Computed values

Formula  Symmetry  Case  Functional  Remark  Specific surface energy [J m-2]  expt.
MgAgAs  Pnma  (211) surface  r2SCAN meta-GGA  -  0.7  -
Cd4TeSe3  I-42m  (110) surface  r2SCAN+rVV10  -  0.4  -
Zr4Cu3(1 0 5) surface  #139  -  r2SCAN meta-GGA  -  1.9  -
Hg2WO4(1 3 -1) surface  #15  -  r2SCAN meta-GGA  -  0.3  -
NaSc2S3(10-10) surface  #194  -  r2SCAN meta-GGA  -  0.6  -
LiAlSe2(1 2 0) surface  #33  -  r2SCAN meta-GGA  -  0.5  -
PrRuAl4  Pmma  (001) surface  r2SCAN meta-GGA  -  1.2  -
BeCr2O4(0 1 1) surface  #62  -  r2SCAN+U  may be polar  2.1  -
N2O(2 3 0) surface  #62  -  r2SCAN+rVV10  -  0.1  -
CuGa2AsS2(1 1 6) surface  #119  -  r2SCAN meta-GGA  -  0.5  -
Er3TlS(3 0 1) surface  #62  -  r2SCAN meta-GGA  -  1.1  -
YAlGe(0 1 0) surface  #63  -  r2SCAN meta-GGA  -  1.3  -
TiMoTc2  Fm-3m  (211) surface  r2SCAN meta-GGA  -  3.2  -
Sr(SH)I(0 0 1) surface  #62  -  r2SCAN+rVV10  -  0.1  -
Hg3BeTe4(1 0 2) surface  #121  -  r2SCAN+rVV10  -  0.3  -
Al2Te5(2 0 -1) surface  #12  -  r2SCAN+rVV10  -  0.1  -
Hg2GeSiAs4(1 2 1) surface  #82  -  DFT (PBEsol)  -  0.5  -
Zn3Al2Te6  R3  (02-21) surface  r2SCAN meta-GGA  -  0.4  -
OsSbTe(1 1 -1) surface  #14  -  r2SCAN+rVV10  -  1.4  -
In4As3P(3 1 0) surface  #215  -  r2SCAN+rVV10  -  0.9  -
Ti2VMo2  R-3m  (10-11) surface  r2SCAN meta-GGA  -  2.6  -
ε-TiO(11-21) surface  -  -  r2SCAN meta-GGA  -  2.1  -
Tb2Cr2C3(0 0 1) surface  #12  -  r2SCAN meta-GGA  -  1.5  -
Sc5Sb4Se(1 0 3) surface  #71  -  r2SCAN+rVV10  -  0.9  -
bcc Fe(1 1 1) surface  #229  -  r2SCAN meta-GGA  -  2.8  Fe (Im-3m): mean surface energy = 1.95 J/m²
Te2BrCl(2 0 -3) surface  #12  -  r2SCAN+rVV10  -  0.2  -
Y5Ir4Ge10(1 0 0) surface  #127  -  r2SCAN meta-GGA  -  1.5  -
ScV2Al4(3 0 1) surface  #139  -  DFT (PBEsol)  -  2.0  -
Mg3TeSe2(1 3 0) surface  #71  -  r2SCAN+rVV10  -  0.5  -
defect chalcopyrite ZnIn2Se4(1 0 0) surface  -  -  r2SCAN+rVV10  -  0.6  -
Nb3Pd(1 0 0) surface  #223  -  r2SCAN meta-GGA  -  2.5  -
Zr9Mo4O3  P63/mmc  (10-11) surface  r2SCAN meta-GGA  -  2.1  -